| Formula | Space group | Case | Functional | Remark | Result |
|---|---|---|---|---|---|
| C6H4ClNO2 | P1 | at a pressure of 2 GPa | r²SCAN+D3(BJ) | - | first-shell N bond distance (max.) 1.337 Å; volume change -10.01 % |
| Ga2Al3N5 | Imm2 | at 10 GPa | r²SCAN | - | first-shell N bond distance (max.) 1.933 Å; volume change -4.328 % |
| InAlN2 | Pmn21 | +1.6% uniaxial strain along [010] | r²SCAN | - | first-shell N bond distance (max.) 2.186 Å; average transverse strain -0.499 % |
| In4AlGaN6 | Pm | +2% uniaxial strain along [100] | HSE06 | - | first-shell N bond distance (max.) 2.200 Å; average transverse strain -0.573 % |
| GeSiN2O | Cm | biaxial ε∥ = +1.5%, (001) plane | r²SCAN | - | first-shell N bond distance (max.) 1.848 Å; (001) out-of-plane strain -0.937 % |
| SnGe2N4 | Imma | - | r²SCAN | - | first-shell N bond distance (max.) 2.138 Å |
| Be2Al2Si2P5N | P1 | -2.4% axial strain in the [100] direction | r²SCAN | - | first-shell N bond distance (max.) 2.009 Å; average transverse strain 0.485 % |
| AlBN2 | Pm | +1% uniaxial strain along [100] | r²SCAN+rVV10 | - | first-shell N bond distance (max.) 1.607 Å; average transverse strain -0.086 % |
| YScAl2N4 | C2/m | +1.2% biaxial strain in the (010) plane | r²SCAN | doubtful: two programs disagree under PBEsol | first-shell N bond distance (max.) 2.518 Å |
| Al3NPAs | Imm2 | +0.5% axial strain in the [010] direction | r²SCAN | - | first-shell N bond distance (max.) 2.035 Å; average transverse strain -0.152 % |
| RuNO2F6 | Cmmm | at a pressure of 4.5 GPa | r²SCAN+D3(BJ) | - | first-shell N bond distance (max.) 1.113 Å; volume change -12.77 % |
| NSe2O | P-1 | - | r²SCAN+D3(BJ) | - | first-shell N bond distance (max.) 1.817 Å |